We ran r2SCAN+rVV10 on NbSeS in P$\bar{3}$m1 and found that its formation energy per atom is -1.1 eV/atom.
When CsBiO$_{3}$ in P6$_{3}$/mmc is calculated with r2SCAN+rVV10, the formation energy per atom is -1.2 eV/atom.
We ran r2SCAN+rVV10 on Ag$_{2}$MgGeSe$_{4}$ in I$\bar{4}$ and found that its formation energy per atom is -0.5 eV/atom.
When Ag$_{3}$VO$_{4}$ in P$\bar{4}$3n is calculated with r2SCAN, the formation energy per atom is -1.2 eV/atom.
We ran r2SCAN+rVV10 on La$_{6}$GeTe$_{7}$ in P2$_{1}$ and found that its formation energy per atom is -1.8 eV/atom.
We ran r2SCAN on LiNb$_{2}$O$_{4}$N in Cmcm and found that its formation energy per atom is -2.4 eV/atom.
We ran r2SCAN on ScTi4N4 in C2/c and found that its formation energy per atom is -1.8 eV/atom.
We ran r2SCAN on Pb8Cr7OsO32 in P1 and found that its formation energy per atom is -1.7 eV/atom.
When RbZn$_{3}$GaS$_{5}$ in C2 is calculated with r2SCAN, the formation energy per atom is -1.1 eV/atom.
When CaLa$_{2}$S$_{4}$ in I$\bar{4}$2d is calculated with r2SCAN, the formation energy per atom is -2.5 eV/atom.
When EuIn17SbSe8S9 in P3m1 is calculated with r2SCAN+rVV10, the formation energy per atom is -0.6 eV/atom.
We ran r2SCAN+rVV10 on CdTe in Ima2 and found that its formation energy per atom is -0.4 eV/atom. Measurements on CdTe (zincblende, F-43m) find a formation enthalpy of -22.1 kcal/mol, or -0.479 eV/atom.
We ran r2SCAN on Ti$_{5}$HgB$_{8}$ in P$\bar{6}$m2 and found that its formation energy per atom is -1.0 eV/atom.
When BaSrCaMoO6 in F-43m is calculated with r2SCAN, the formation energy per atom is -2.9 eV/atom.
When GaSe$_{2}$ in P$\bar{1}$ is calculated with r2SCAN+D4, the formation energy per atom is -0.5 eV/atom.
When Eu$_{3}$Pt$_{2}$ in R$\bar{3}$ is calculated with r2SCAN, the formation energy per atom is -1.0 eV/atom.
When Mn6In2O9 in P-31m is calculated with r2SCAN, the formation energy per atom is -1.8 eV/atom.
We ran HSE06 on Si$_{3}$As$_{4}$ in P$\bar{4}$3m and found that its formation energy per atom is 0.0 eV/atom.
We ran r2SCAN on SrCaCo2Si2 in Pmma and found that its formation energy per atom is -0.4 eV/atom.
We ran r2SCAN+U on MgNi$_{2}$O$_{4}$ in Imma and found that its formation energy per atom is -1.6 eV/atom.
We ran vdW-DF-cx on K$_{2}$Sr$_{8}$Te$_{9}$ in P4/nmm and found that its formation energy per atom is -1.6 eV/atom.
We ran r2SCAN on Pt$_{4}$SiAs$_{5}$Se$_{2}$ in P2$_{1}$ and found that its formation energy per atom is -0.6 eV/atom.
We ran HSE06 on Mg$_{4}$Ni$_{3}$Ga$_{2}$O$_{10}$ in P$\bar{1}$ and found that its formation energy per atom is -2.1 eV/atom.
When SrNi2V2O8 in R-3 is calculated with r2SCAN+U, the formation energy per atom is -2.3 eV/atom.